DFT results

According to SevenNet-l3i5 (machine-learned potential), MgAs2O6 [P-31m] has a lowest zone-center optical phonon frequency (negative if imaginary) of 168.0 cm⁻¹.

At the Stillinger-Weber (force field) level, HgZn4Te5 [R3m] (at 2 GPa) shows a lowest zone-center optical phonon frequency (negative if imaginary) of 28.12 cm⁻¹.

According to r2SCAN, ordered ScSb0.2P0.8 [Immm, orthorhombic] (using the Y5SbP4 cell parameters) has a lowest zone-center optical phonon frequency (negative if imaginary) of 39.35 cm⁻¹.

According to SevenNet-l3i5 (machine-learned potential), Zr2As [I4/mmm, tetragonal] has a lowest zone-center optical phonon frequency (negative if imaginary) of 99.57 cm⁻¹.

According to PBEsol, beta-ZrSi [Cmcm, orthorhombic] (+1.2% [010] uniaxial strain) has a lowest zone-center optical phonon frequency (negative if imaginary) of 159.9 cm⁻¹.

At the PET-OMAD-S (machine-learned potential) level, VIrAl2 [P4/mmm, tetragonal] shows a lowest zone-center optical phonon frequency (negative if imaginary) of 73.11 cm⁻¹.

At the PBEsol level, In3AlPSb3 [R3m, rhombohedral] shows a lowest zone-center optical phonon frequency (negative if imaginary) of 28.29 cm⁻¹.

At the PBEsol level, delafossite AgAlO2 [R-3m, rhombohedral] (+1.6% isotropic strain within the (0001) plane) shows a lowest zone-center optical phonon frequency (negative if imaginary) of 101.1 cm⁻¹, an average κL at 300 K of 35.06 W m-1 K-1, a phonon thermal conductivity κph in the plane normal to c at 300 K of 34.20 W m-1 K-1, a lattice thermal conductivity κL along c at 300 K of 36.79 W m-1 K-1 and an average κL at 300 K (isotopically pure) of 35.42 W m-1 K-1.